Simulation summary

ωB97X-D3(BJ) predicts that gaseous W(CO)(NH3)⁺ (sextet, cation of: ammine(carbonyl)tungsten) has a W-C distance of 2.111 Å, a W-N distance of 2.241 Å and a C-W-N angle of 180 degrees.
LAK on r2SCAN geometries gives an O atom (bonded to 2 In and 2 Ga; 3.39 Å from the defect) at an O vacancy (charge 0; the missing O was bonded to 2 In and 1 Ga; nearest metals In at 1.5 Å, In at 2.0 Å, Ga at 2.9 Å, Ga at 3.2 Å and In at 3.2 Å) in InGaZnO4 in a low-density amorphous state at 5.53 g/cm³ (remark: such values missed their lab check; a learned potential made the glass; the sign means little, as η is near 1) a quadrupole coupling C_Q of ¹⁷O of -2.64 MHz.
PBEsol + Kubo-Greenwood gives O atoms dispersed at random in the lattice interstices of PtSi (space group Pnma, orthorhombic) (defect-to-lattice-site ratio 12.0:100, frozen ions, orientationally averaged) (remark: not checked against measurements; the perfect host distorts too; part may come from the host's own distortion; the lattice partly rebuilt itself on relaxing; a cell changed shape, which a film might not allow; not fully relaxed) a residual resistivity of 270 μΩ cm and a residual resistivity per defect concentration of 22 μΩ cm per % of sites.
r2SCAN+rVV10 gives N2O on the Si(100)-(2×1):F surface, one F on every dimer atom (adsorbed without dissociation, 0.85/nm²) (remark: at best metastable, as a reacted form is lower in r2SCAN+rVV10) a net Bader charge on the adsorbate of -0.01 e and a vacuum level shift on adsorption of -0.10 eV.